Q: What does M05-2X give for Sc₃AlN₄ (No. 65) (biaxial ε∥ = -1.5%, (001) plane)?
A: The calculated band gap is 4.04 eV.

Q: What does hybrid DFT (HSE06) give for BaSrPdZn (No. 160) (same cell size and shape as BaSrPdAl)?
A: The calculated band gap is 0.00 eV.